First-principles data

When the gas-phase abstraction BBr3 + SiCl3 → BBr2 + SiBrCl3 is calculated with PBE0-D3(BJ)//ωB97X-D3(BJ), the heat of reaction ΔH at 298 K is 34.5 kJ/mol.
We ran r2SCAN-D4//ωB97X-D3(BJ) on gaseous YCl3(OH2) (name: aquatrichloroyttrium) (remark: not checked against measurements) and found that its IE_v is 10.20 eV, its adiabatic ionisation energy is 9.80 eV, its vertical electron affinity is 0.65 eV, its EA_adiab is 0.88 eV and its first VDE of the corresponding monoanion is 1.49 eV.
We ran DFT (r2SCAN) on an O atom (bonded to 4 Zn; 3.26 Å from the defect) (the higher in shift of 2 such) at an O vacancy holding one H (charge -1; as H on metal; the missing O was bonded to 1 In and 3 Zn; nearest metals Zn at 1.5 Å, Zn at 2.0 Å, Zn at 2.1 Å, In at 2.1 Å and In at 3.5 Å) in amorphous In-Zn-O with In:Zn = 1:3 (remark: not checked against measurements; a learned potential made the glass; it may ionize in a larger cell; metals trap two of the electrons, and in HSE06 such forms are almost never as stable as charge +1; without the cell's charged background, about 0.2 eV higher per unit of positive charge; with the core hole its sign may differ) and found that its initial-state ΔBE(O 1s) vs. the O mean in the defect-free film is 0.43 eV and its initial-state contribution to the O 1s binding energy shift, referenced to the same atom with no defect present is -0.06 eV.
When arsenic incorporated on the tin sublattice in cassiterite (tin dioxide) (chemical potentials referenced to the elemental phases) is calculated with rev-vdW-DF2 with HSE06 band edges (remark: not checked against measurements), the E_form (EF at midgap) is 1.04 eV and the most stable charge state with the Fermi level at midgap is 1 e.
We ran r2SCAN+rVV10 on SiMe3(OH) adsorbed on bare Mo(110) (molecularly adsorbed at 0.89 per nm²) and found that its total Bader charge summed over the adsorbate atoms, net of nuclear charge is -0.05 e and its change in work function on adsorption (ΔΦ) is -1.02 eV.
When the band of the bend of SiH bonded to two Cl and Si (the lower in wavenumber of 2 such; one mode per cell) at the reacting site after the step SiH2Cl2(g) → SiHCl2* + H* (at the two atoms of one dimer (bare Si and bare Si)) on clean Si(001)-2×1 (2.4 nm² cell) is calculated with r2SCAN+rVV10 (remark: the product may have lower forms), the harmonic frequency ω is 744 cm⁻¹ and the ν̃_harm with H replaced by ²H is 580 cm⁻¹.
When the reaction CpH* → (Cp)* + H* on Al/Rh-terminated RhAl(110) is calculated with optB88-vdW//rev-vdW-DF2 (remark: the same calculation in rev-vdW-DF2 missed its lab check), the reaction barrier measured from the adsorbed reactant is 0.97 eV and the TS energy vs. gas-phase reactant is -0.54 eV.
When a shorted PbTiO₃ FeCAP (P4mm phase, (001) orientation) with MoO₂-terminated SrMoO₃(001) on both sides (17 cation planes thick, ending in PbO, cubic perovskite SrMoO3 strained to fit the film, abrupt single-domain model, at the interface that the polarization points toward) is calculated with r2SCAN+rVV10 (remark: not checked against measurements), the N_contacts/A for O(film)–Mo(electrode) is 6.6 per nm², the shortest O(film)–Mo(electrode) distance is 2.09 Å, the average O(film)–Mo(electrode) bond length is 2.09 Å, the N_contacts/A for Pb(film)–Mo(electrode) is 26.6 per nm², the shortest Pb(film)–Mo(electrode) distance is 3.46 Å and the average Pb(film)–Mo(electrode) bond length is 3.46 Å.
We ran LAK on r2SCAN geometries on an In atom (neighbours O at 2.05, 2.07, 2.11 and 2.12 Å; nearest metal Zn at 3.09 Å; 2.28 Å from the defect) at an O vacancy (charge +1; the missing O was bonded to 1 In, 1 Ga and 2 Zn; nearest metals Ga at 1.8 Å, Zn at 2.0 Å, In at 2.3 Å, Zn at 2.6 Å and Ga at 3.5 Å) in a-InGaZnO₄ (low density, 5.53 g/cc) (remark: a learned potential made the glass; this form is never the stable one in HSE06) and found that its l = 0 component of the spin population in the atom's PAW augmentation sphere is 0.012 electrons, its p-projected spin density integrated over the atomic PAW sphere is 0.004 electrons and its d-projected spin population within the atomic PAW sphere is 0.005 electrons.
We ran hybrid DFT (HSE06) on cadmium incorporated on the silicon sublattice in zinc-blende Si₀.₅Ge₀.₅ (ordered compound, not a random alloy, M_tot(q = 0) = 2 μB, M_tot(q = -1) = 1 μB) (remark: the spin is unsure) and found that its generalized coordinate change ΔQ, charge states 0/-1 is 1.86 amu^½ Å and its peak atomic displacement for the 0/-1 charge-state pair is 0.08 Å.
When solid MgNb2(C2H6O)2(OEt)12 (C2H6O has SMILES CCO) (molecular crystal, space group P-1, 1 formula unit per primitive cell, an ordered model of a disordered crystal) is calculated with rev-vdW-DF2 (remark: this method missed its lab check on differences between like compounds; this functional's sublimation energies depend on the pseudopotentials), the magnitude of the static lattice energy (vibrations neglected) is 175.4 kJ/mol, the heat of sublimation at 298 K (approximated as static energy − 2RT) is 170.5 kJ/mol, the crystal dissociation energy into unrelaxed monomers is 200.2 kJ/mol and the molecular relaxation energy (gas-phase minimum minus isolated molecule at its crystal geometry) is -24.7 kJ/mol.
We ran r2SCAN+rVV10 on an O vacancy near the interface of SiO2 on relaxed Si0.25Ge0.75(001) (0.1 Å into the Si0.25Ge0.75 from interface 1, total charge 0, reaction: Si-Si + H2O → Si-OH + H-Si) (remark: one path at one site in one model; not checked against measurements) and found that its Ea (forward) is 2.07 eV, its backward barrier is 1.78 eV and its reaction energy, ΔE is 0.29 eV.
When polar orthorhombic (Pca21) Hf₀.₅Zr₀.₅O₂ with Ge on 3.12% of the cation sites (unstressed, a single quasi-random Zr₁₆Hf₁₅GeO₆₄ supercell, uniform P reversal in which polar and spacer layers trade places) is calculated with r2SCAN+rVV10 (remark: not checked against measurements; another path to the same state is lower), the barrier height for polarization switching is 77.2 meV per formula unit.
When Ru Σ7 (0001) twist GB (hcp) with Cu (segregation site: most open Ru, boundary area per solute atom = 1.33 nm²) is calculated with DFT (r2SCAN) (remark: this method missed its lab check), the impurity segregation energy with respect to the substitutional position in bulk Ru (negative = attractive) is -0.58 eV.
We ran optB88-vdW//rev-vdW-DF2 on the conversion of H₂* + Cl* to HCl* + H* over δ-Ni₂Si(100) with Ni termination (b the shortest axis, c the longest) (remark: not checked against measurements) and found that its surface reaction energy ΔE, each adsorbate in its own cell is 1.12 eV.
We ran HSE06 ΔSCF on r2SCAN+rVV10 geometries on a C atom (bonded to 3 H and O) of intact adsorbed MeOH on OH-terminated m-HfO₂(1̄11) (terminal OH: 2.3 nm⁻², bridging OH: 2.3 nm⁻²) (θ = 0.76 nm⁻²) (remark: not checked against measurements) and found that its binding-energy shift of the C 1s XPS peak relative to C attached to 3 H and one O in gaseous methyl alcohol is -0.90 eV.